vanadium molybdenum niobium selenide VMo$_{2}$NbSe$_{8}$ (space group No. 187) | rVV10 | density of states within about 0.4 eV of the Fermi energy 0.360 states/eV per atom | electron spin polarization in an energy window around E$_{F}$ -12.09 % | maximum spin magnetic moment on a single atom 0.934 Bohr magnetons
NbIr (space group Pmma) | rev-vdW-DF2 | density of states within about 0.4 eV of the Fermi energy 0.866 states/eV per atom
Mg-Sc-Pt compound Mg$_{3}$ScPt$_{12}$ (space group No. 123) | rev-vdW-DF2 | density of states within about 0.4 eV of the Fermi energy 0.756 states/eV per atom
NaCd4As3 (space group R-3m), Hg substituting for Cd (3-fold site), 1 in 16 | vdW-DF3-opt1 | density of states within about 0.4 eV of the Fermi energy 0.091 states/eV per atom
Mo2Rh12SnGe (space group I4/mmm) | LDA | density of states within about 0.4 eV of the Fermi energy 0.742 states/eV per atom
Nb-Mo-Ag-Al compound Nb$_{3}$Mo$_{3}$AgAl (space group No. 146) | HSE06 | density of states within about 0.4 eV of the Fermi energy 0.810 states/eV per atom
barium iridium oxide Ba$_{2}$IrO$_{4}$ (space group No. 139), S incorporated on the O sublattice (S$_\text{O}$) (next to 1 Ir), 1 in 20 | r2SCAN | density of states within about 0.4 eV of the Fermi energy 0.475 states/eV per atom
Fe12B5Si (space group Immm) | HSE06 | density of states within about 0.4 eV of the Fermi energy 0.278 states/eV per atom | electron spin polarization in an energy window around E$_{F}$ -21.56 % | maximum spin magnetic moment on a single atom 2.933 Bohr magnetons
L12 TaCo3 (space group Pm-3m), As substituting for Ta, 1 in 8 | PBEsol | density of states within about 0.4 eV of the Fermi energy 1.121 states/eV per atom
scandium gallium oxide Sc$_{9}$Ga$_{3}$O$_{2}$ (space group No. 164), Pb incorporated on the Ga sublattice (Pb$_\text{Ga}$) (site 2 of 2), 1 in 6 | HSE06 | density of states within about 0.4 eV of the Fermi energy 0.731 states/eV per atom
Nb3Ni (space group Pm-3n), Cu substituting for Ni, 1 in 8 | PBEsol | density of states within about 0.4 eV of the Fermi energy 1.131 states/eV per atom
Nb2PtNi (space group P4/mmm), neutral Pt-on-Nb antisite, 32-atom cell | r2SCAN | density of states within about 0.4 eV of the Fermi energy 0.711 states/eV per atom
Cu2Al3 (space group P-3m1) | BLYP | density of states within about 0.4 eV of the Fermi energy 0.276 states/eV per atom
Mn-Au-Ag compound MnAu$_{12}$Ag$_{3}$ (space group No. 123) | r2SCAN (remark: doubtful) | density of states within about 0.4 eV of the Fermi energy 0.316 states/eV per atom
La-Au-Zn-Ga compound La$_{2}$Au$_{4}$ZnGa$_{3}$ (space group No. 115), In incorporated on the Ga sublattice (In$_\text{Ga}$) (5-fold site), 1 in 12 | HSE06 | density of states within about 0.4 eV of the Fermi energy 0.460 states/eV per atom
tin platinum tantalum sulfide SnPtTa$_{4}$S$_{12}$ (space group No. 2) | AM05 | density of states within about 0.4 eV of the Fermi energy 0.222 states/eV per atom
Ba-Ag-Zn compound BaAg$_{2}$Zn$_{2}$ (space group No. 139), Hg incorporated on the Zn sublattice (Hg$_\text{Zn}$), 1 in 10 | SCAN+rVV10 | density of states within about 0.4 eV of the Fermi energy 0.457 states/eV per atom
tantalum molybdenum arsenide TaMoAs$_{4}$ (space group No. 10) | PBEsol | density of states within about 0.4 eV of the Fermi energy 0.348 states/eV per atom | Voigt–Reuss–Hill shear modulus 92.46 GPa | aggregate Young's modulus Y (VRH) 230.2 GPa | ω$_{max}$(Γ) of the simulation cell 292.1 cm⁻¹ | Poisson's ratio ν$_{H}$ in the Hill approximation 0.245 | speed of sound (longitudinal, polycrystalline) 5.414 km s⁻¹
BaCrS3 (space group P63/mmc), Yb substituting for Ba, 16.7% Yb | PBEsol | density of states within about 0.4 eV of the Fermi energy 0.839 states/eV per atom | electron spin polarization in an energy window around E$_{F}$ 47.48 % | M$_{tot}$ per cell 10.53 Bohr magnetons | maximum spin magnetic moment on a single atom 1.662 Bohr magnetons
Ti-Pd-Au compound Ti$_{6}$PdAu (space group No. 200), Zn incorporated on the Pd sublattice (Zn$_\text{Pd}$), 1 in 4 | MS-PBEl | density of states within about 0.4 eV of the Fermi energy 1.124 states/eV per atom
Ca-Bi compound Ca$_{5}$Bi$_{3}$ (space group No. 193), neutral Ca vacancy defect (Vac$_\text{Ca}$) (3-fold site), 32-atom cell | PBEsol | density of states within about 0.4 eV of the Fermi energy 0.259 states/eV per atom
Y$_{8}$SbB$_{18}$ (space group No. 160), middle pair | r2SCAN+SOC | density of states within about 0.4 eV of the Fermi energy 0.265 states/eV per atom
titanium tungsten carbide Ti$_{4}$W$_{4}$C$_{5}$ (space group No. 160) | SCAN+rVV10 | density of states within about 0.4 eV of the Fermi energy 0.438 states/eV per atom
ordered Ba$_{0.5}$Sr$_{0.5}$MgSi (space group No. 99) | LDA | density of states within about 0.4 eV of the Fermi energy 0.172 states/eV per atom